Simulation summary

We ran r2SCAN+rVV10 on H2O/aminated m-HfO2(001) (3.8 μ-NH2 and 3.8 μ-OH per nm²) (associative (non-dissociative) adsorption at 0.95 nm⁻²) (remark: not checked against measurements; the surface is metastable, as it has a lower form; at best metastable, as a reacted form is lower in r2SCAN+rVV10) and found that its E_slab+ads − E_slab − E_ads,free is -0.89 eV. We ran RPBE//rev-vdW-DF2 on atomic I adsorbed on Si-terminated PtSi(011) (axes b < a < c) precovered with 3.8 CH2CHCH2 per nm² (surface cell area 1.58 nm²) (remark: the same calculation in rev-vdW-DF2 missed its lab check on clean surfaces) and found that its chemisorption or physisorption energy (negative if bound) is -1.94 eV and its change in adsorption energy relative to the clean surface (positive = weaker binding) is 0.38 eV. When Si(OEt)4 adsorbed on β-Si3N4(0001) with 6.0 NH2 and 6.0 NH per nm² (associative (non-dissociative) adsorption at 0.67 nm⁻²) is calculated with ωB97M-V//r2SCAN+rVV10 (remark: not checked against measurements), the E_slab+ads − E_slab − E_ads,free is -0.90 eV. When TiN(111) with 1 ML NH on the next N sites and adsorbed H2O (associative (non-dissociative) adsorption at 1.08 nm⁻²) is calculated with r2SCAN+rVV10 (remark: not checked against measurements; an idealized termination), the E_slab+ads − E_slab − E_ads,free is -0.33 eV. When HCl on the Al/Rh-terminated (110) surface of RhAl is calculated with optB88-vdW//rev-vdW-DF2 (remark: the same calculation in rev-vdW-DF2 missed its lab check; some starts fell apart, so it may be short-lived), the chemisorption or physisorption energy (negative if bound) is -0.28 eV. We ran rev-vdW-DF2 on CH3CH2CH3 adsorbed on Si-terminated CoSi2(111) (remark: this method missed its lab check) and found that its chemisorption or physisorption energy (negative if bound) is -0.29 eV and its ΔE_form (ref. CH4(g) and H2(g)) is 1.04 eV. When SiH3F adsorbed on the W(110) surface is calculated with rev-vdW-DF2 (remark: this method missed its lab check), the chemisorption or physisorption energy (negative if bound) is -2.72 eV and the formation energy w.r.t. HF(g) + SiH4(g) + H2(g) is -3.82 eV. When BuPO3H2 adsorbed on hydroxylated α-Al2O3(0001), with 15.3 bridging OH per nm² (associative (non-dissociative) adsorption at 0.73 nm⁻²) is calculated with ωB97M-V//r2SCAN+rVV10 (remark: not checked against measurements), the E_slab+ads − E_slab − E_ads,free is -1.49 eV. We ran r2SCAN+rVV10//rev-vdW-DF2 on CH2CO on Si-terminated MnP-type RhSi(011), axes b < a < c (remark: the same calculation in rev-vdW-DF2 missed its lab check) and found that its chemisorption or physisorption energy (negative if bound) is -1.94 eV and its formation energy w.r.t. CH4(g) + H2O(g) + H2(g) is 2.35 eV. We ran RPBE-D3//r2SCAN+rVV10 on AlMe3 adsorbed on GaAs(100)-(2×2), ending in As-S pairs (coverage 0.78 per nm², intact) (remark: not checked against measurements; counts from the monomer, though the vapour can be largely dimers; at best metastable, as a reacted form is lower in r2SCAN+rVV10) and found that its E_slab+ads − E_slab − E_ads,free is -0.88 eV. When HfI4 adsorbed on the α-cristobalite SiO2 (101) surface with 2.4 OSiMe3 nm⁻² and 2.4 OH nm⁻² (associative (non-dissociative) adsorption at 0.61 nm⁻²) is calculated with HSE06-D3//r2SCAN+rVV10 (remark: not checked against measurements; distant slab atoms move, so it may depend on the cell's size; one of several forms of this termination), the E_slab+ads − E_slab − E_ads,free is -0.83 eV. When Cu(dmap)2 adsorbed on Al-terminated θ-CuAl2(001) precovered with 1.6 dmap per nm² (1.83 nm² cell, dmap: 1-dimethylamino-2-propoxide) is calculated with optB88-vdW//rev-vdW-DF2 (remark: the same calculation in rev-vdW-DF2 missed its lab check on clean surfaces; the layer rearranges into a higher form than its reference, and a lower one may exist), the chemisorption or physisorption energy (negative if bound) is -3.93 eV and the change in adsorption energy relative to the clean surface (positive = weaker binding) is 0.91 eV.